Task: estimate the DFT (PBEsol) result for Si substituting for Ga (site 2 of 3) in Ga3Al3B2P8 (R3m) (16.7% Si) (remark: doubtful).
Answer: total magnetic moment per cell 0.213 μ_B and highest spin magnetic moment among all atomic sites 0.014 μ_B

Task: estimate the hybrid DFT (HSE06) result for the V2MoMn(110) surface (F-43m) (6.2 Å thick film).
Answer: computed Eg 0.00 eV

Q: What does DFT (PBEsol) give for a neutral Ni vacancy in MnRh4NiGa2 (P4/mmm) (32-atom cell, from the pure elements)?
A: The E_f is 0.92 eV.

Task: estimate the HISS result for Ga6Se5S (Cm).
Answer: computed smallest direct gap 2.352 eV and harmonic mean of the directional hole effective masses 0.361 m0